DFT results

Compound  Space group  Method  Remark  E_form [eV atom⁻¹]
Co₂AsTe₂  P6₃/mmc, no. 194  rVV10  -  -0.15
WGeAs  C2/m, no. 12  DFT (LDA)  doubtful: it includes the strain energy of another functional's geometry  -0.09
Rh₅Al  Cmmm, no. 65  DFT-PBEsol  -  -0.30
AgCu₃  R3̄m, no. 166  r2SCAN+D3(BJ)-ATM  doubtful: it includes the strain energy of another functional's geometry  0.11